Calculated properties

Cs2Mo3As3 (P-6m2), Ge substituting for As (site 2 of 2), 1 in 12 by DFT (PBEsol) => density of states within about 0.4 eV of the Fermi energy 0.600 states/eV per atom
Pb$_{10}$S$_{9}$Se (C2/m, no. 12) by B3PW91 => calculated largest eigenvalue gap in the neighborhood of the Fermi level 1.298 eV, calculated gap between the highest occupied and lowest unoccupied levels 1.298 eV
YZnGa$_{3}$ (I4mm, no. 107) by hybrid DFT (HSE06) => density of states within about 0.2 eV of the Fermi energy 0.178 states/eV per atom
ScSbSe$_{2}$Te, substitutional S impurity at the Te site (next to 3 Sb) in a sheet, 1/6 substitution by hybrid DFT (HSE06) (remark: doubtful) => electron affinity χ 3.79 eV
MoPt$_{3}$Ni$_{3}$ (P6$_{3}$/m, no. 176) by hybrid DFT (HSE06) => density of states within about 0.4 eV of the Fermi energy 0.534 states/eV per atom
(001) α-BaCu$_{2}$S$_{2}$ surface, 5.1 Å thin film by DFT (PBEsol) => surface energy γ 0.63 J m⁻²
(001) GaO surface (P4$_{1}$2$_{1}$2, no. 92), 13.5 Å thin film by WC => work function Φ 5.29 eV
InSbSeTe$_{2}$, neutral Se vacancy defect in a sheet, 35-atom simulation cell by hybrid DFT (HSE06) => z$_{max}$ − z$_{min}$ of the atomic positions 7.106 Å, average nearest-neighbor outward relaxation at the defect site 0.022 Å, maximum atomic displacement in the host lattice 0.404 Å
In$_{5}$Sn (R32, no. 155) by DFT (PBEsol) => unit cell dimension a 5.798 Å, c-axis lattice parameter 15.99 Å, crystallographic density D$_{x}$ 7.411 g/cm^3, mean NN distance 3.267 Å, minimum nearest-neighbour distance 3.262 Å
Fe$_{9}$Al$_{15}$O$_{32}$ (C2/m, no. 12), substitutional N impurity at the O site (site 11 of 12), 1/32 substitution by rMS-RPBEl (remark: not the ground state) => density of states within about 0.4 eV of the Fermi energy 0.219 states/eV per atom, spin polarisation in the vicinity of the Fermi level -99.11 %, net μ$_{spin}$ per cell 38 μB, max. atomic spin moment m$_{s}$ 3.826 μB
Ce$_{5}$Fe$_{2}$B$_{6}$ (R-3m, no. 166), neutral Ce vacancy defect (17-fold site), pure-element reservoirs, 52-atom supercell by MACE-MPA-0 (machine-learned potential) (remark: doubtful: it relaxed to a cell whose proportions differ from the given one's by over 8%) => defect formation energy 2.14 eV
(10-10) GaAl$_{2}$As$_{3}$ surface (P6$_{3}$mc, no. 186), 10.4 Å thin film by EV93 => electron affinity χ 3.43 eV
Sc$_{2}$Ni$_{6}$Si (C2/m, no. 12) by DFT (r2SCAN) => minimum nearest-neighbour distance 2.233 Å
Cd$_{5}$Hg$_{3}$S$_{4}$Se$_{4}$ (R3m, no. 160), neutral Se self-interstitial, pure-element reservoirs, 48-atom supercell by DFT (r2SCAN) => defect formation energy 1.13 eV
Hf$_{7}$TiZn$_{2}$Ge$_{2}$C$_{4}$ (Aem2, no. 39), distant dopant pair by AM05 => density of states within about 0.4 eV of the Fermi energy 0.458 states/eV per atom
Nb$_{2}$MoVS$_{8}$ (Imm2, no. 44), substitutional Bi impurity at the S site (site 1 of 4), 1/16 substitution by r2SCAN+D3(BJ) => density of states within about 0.4 eV of the Fermi energy 0.598 states/eV per atom
(11-20) MAX-phase Nb$_{2}$GaC surface, 4.7 Å thin film by DFT (PBEsol) => work function Φ 3.68 eV
Ca2PdAl3 (P63/mmc) by vdW-DF3-opt2 (remark: doubtful: it includes the strain energy of another functional's geometry) => formation energy per atom -0.60 eV per atom
YbZn$_{2}$As$_{2}$ (P-3m1, no. 164) by DFT (r2SCAN) (remark: doubtful) => formation energy per atom -0.80 eV per atom
Sc$_{4}$CBi$_{2}$ (I4/mmm, no. 139) by DFT (r2SCAN) => density of states within about 0.4 eV of the Fermi energy 0.723 states/eV per atom
ScGaN2 (Cm), (010) surface, 8.4 Å film by HISS => calculated bandgap 3.22 eV
Cs$_{3}$LaI$_{6}$ (P4$_{2}$/m, no. 84), substitutional Y impurity at the La site, 1/4 substitution by PBE0 => calculated largest eigenvalue gap in the neighborhood of the Fermi level 4.982 eV, calculated gap between the highest occupied and lowest unoccupied levels 4.982 eV
Mg$_{3}$Cd$_{3}$S$_{2}$Se$_{4}$ (P3m1, no. 156), neutral Se self-interstitial, pure-element reservoirs, 36-atom supercell by DFT-LDA (remark: doubtful: it includes the strain energy of another functional's geometry) => defect formation energy 1.08 eV
SrSnTeO$_{6}$ (P312, no. 149) by rVV10 => calculated bandgap 2.78 eV